First-principles data

compound, space group, case, theory, result
KYF₂I₂, "R3m, rhombohedral", -, PBE+D3(BJ), formation energy from the elements -2.53 eV/atom
(112̄0) GaAlNAs surface, "P3m1, trigonal", d_slab = 10.6 Å, PBEsol, VBM depth below vacuum 4.48 eV